Simulation summary

crystal  system  functional  remark  result
pristine Mo(110)  C atom (bonded to 2 C, and to 3 Mo of the surface; one of 2 alike) of intact adsorbed 3-hexyne, θ = 0.89 nm⁻²  RPBE ΔSCF on r²SCAN+rVV10 geometries  not checked against measurements  core-level C 1s binding-energy shift (relative to C bonded to 2 C in gaseous hexyne, after adding the adsorbate-free surface's work function) -1.36 eV
a-Si3N4 with 4.3 NH2/nm² and 4.3 NH/nm²  C atom (bonded to 3 H and C; one of 3 alike) of intact adsorbed AlEt3, θ = 0.86 nm⁻²  PBEsol ΔSCF on r²SCAN+rVV10 geometries  not checked against measurements; one small patch, and a learned potential made the glass; the surface is metastable, as it has a lower form  core-level C 1s binding-energy shift (relative to C bonded to 3 H and C in gaseous AlEt3) -2.23 eV
SiO2 (amorphous, 4.1 surface F per nm²)  C atom (bonded to H, N and C; one of 2 alike) of intact adsorbed pyridine, θ = 0.69 nm⁻²  r²SCAN ΔSCF on r²SCAN+rVV10 geometries  not checked against measurements; one small patch, and a learned potential made the glass; the surface is metastable, as it has a lower form  core-level C 1s binding-energy shift (relative to C bonded to H, N and C in gaseous pyridine) 0.88 eV; initial-state part of the C 1s shift (relative to C bonded to H, N and C in gaseous pyridine) 1.73 eV; final-state (screening) part of the C 1s shift (relative to C bonded to H, N and C in gaseous pyridine) -0.85 eV
Ru(0001), with a quarter layer of O in hcp hollows (2×2)  C atom (in C7H9; bonded to 3 C, and to Ru of the surface) of the adsorbed product of the step Ru(EtCp)2 → Ru(EtCp)* + EtCp*, coverage 0.99 per nm²  RPBE ΔSCF on r²SCAN+rVV10 geometries  not checked against measurements; the product may have lower forms  core-level C 1s binding-energy shift (relative to C bonded to 3 C and Ru in gaseous Ru(EtCp)2, after adding the adsorbate-free surface's work function) -0.54 eV
clean monoclinic HfO2(-111) surface  C atom (in C5HF6O2; bonded to 3 F and C; C-F 1.34 to 1.35 Å, C-C 1.55 Å) of reacted hexafluoroacetylacetone (enol) (split into C5HF6O2 (on Hf) and H (on O)), θ = 0.76 nm⁻²  r²SCAN ΔSCF on r²SCAN+rVV10 geometries  not checked against measurements; other products may be lower  core-level C 1s binding-energy shift (relative to C bonded to 3 F and C in gaseous Hhfac, 1.32, 1.34, 1.35 and 1.54 Å from its heavy neighbours) -1.01 eV; initial-state part of the C 1s shift (relative to C bonded to 3 F and C in gaseous Hhfac, 1.32, 1.34, 1.35 and 1.54 Å from its heavy neighbours) 0.09 eV; final-state (screening) part of the C 1s shift (relative to C bonded to 3 F and C in gaseous Hhfac, 1.32, 1.34, 1.35 and 1.54 Å from its heavy neighbours) -1.10 eV
Si(100)-(2×1) with two Cl atoms per dimer, one at each end  C atom (bonded to 3 H and N; one of 2 alike) of intact adsorbed 1,3-dimethylimidazol-2-ylidene, θ = 0.85 nm⁻²  PBEsol ΔSCF on r²SCAN+rVV10 geometries  not checked against measurements; a bond of the surface opens  core-level C 1s binding-energy shift (relative to C bonded to 3 H and N in gaseous IMe) -0.54 eV
clean α-Al2O3(0001)  C atom (bonded to 4 F) of intact adsorbed CF4, θ = 0.73 nm⁻²  PBEsol ΔSCF on r²SCAN+rVV10 geometries  not checked against measurements; less sure, as electrons probably drifted into a level that the hole pulls down  core-level C 1s binding-energy shift (relative to C bonded to 4 F in gaseous CF4) -0.33 eV
pristine Ir(111)  C atom (in C3H9Si; bonded to 3 H and Si; one of 3 alike) of reacted SiMe3Cl (split into C3H9Si (on Ir) and Cl (on Ir)), θ = 0.98 nm⁻²  PBEsol ΔSCF on r²SCAN+rVV10 geometries  not checked against measurements; other products may be lower  core-level C 1s binding-energy shift (relative to C bonded to 3 H and Si in gaseous SiMe3Cl, after adding the adsorbate-free surface's work function) -1.65 eV